Computed values

a single Au adatom on Ru(0001) under 1.5% of biaxial compression by r2SCAN+rVV10 => distance to the nearest Ru atom (at its lowest site) 2.68 Å, height above the clean surface's outermost atom (at its lowest site) 2.18 Å, Bader charge (at its lowest site) -0.25 e, magnitude of its Hirshfeld spin moment (at its lowest site) 0.00 μB